compound & space group & case & theory & calculated band gap Eg [eV] \\
\hline
MgLa2SnO6 & R-3 & +2.4% uniaxial strain along [0001], other dimensions held & HSE06 & 5.8 \\